Formula, Symmetry, Case, Theory, Remark, Result
LiCdInSe3 (010), Cm, film 6.3 angstroms in thickness, vdW-DF-C09, doubtful: it includes the strain energy of another functional's geometry, specific surface energy 0.6 J/m²
Sc3AlO6, C2/m, "Y at the Sc position (5-fold site), 1 out of 12", r2SCAN meta-GGA, -, substitutional energy -0.5 eV
K2TlFeO4, I-4, "Pb at the Fe position, 1 out of 4", BLYP, not the ground state, calculated highest occupied to lowest unoccupied eigenvalue gap 0.029 eV
SrFeCoSi2, I-4m2, -, PBEsol+DMFT, -, calculated band-gap energy 0.0 eV
Al3GaTeSe3, Cm, -, PBE0, -, calculated band-gap energy 2.3 eV
Hf3Zr3CoSb2, P-62m, "neutral Sb vacancy, 27-atom cell, from the pure elements", OFR2, doubtful: it includes the strain energy of another functional's geometry, ΔEf 4.4 eV
RbCrCl3, P-1, "neutral Cr vacancy defect (4-fold site), 30-atom supercell", WC, not the ground state, total spin magnetic moment of the cell 18 μB; maximum site-projected spin moment 3.824 μB
2H-NbSe2, P63/mmc, -, GFN1-xTB (tight binding), doubtful: it relaxed to a cell whose proportions differ from the given one's by over 8%, density of electronic states g(E) within roughly 0.4 eV on either side of the Fermi level 1.122 states/eV per atom